With r²SCAN+rVV10, we obtain for amorphous Ge₂₄Sb₃₇Se₃₉ (at.%) (remark: a learned potential made the glass; this method failed its lab check; its conductivities tend to be low) an Allen–Feldman thermal conductivity κ_AF at T = 600 K of 0.159 W/m-K.

Calculations on amorphous (SiO₂)₀.₈₆₄(P₂O₅)₀.₁₃₆ with r²SCAN+rVV10 (remark: a learned potential made the glass; this method failed its lab check; its conductivities tend to be low) yield an Allen–Feldman (AF) thermal conductivity at T = 300 K of 0.916 W/m-K and a thermal diffusivity at 300 K of 0.534 mm²/s.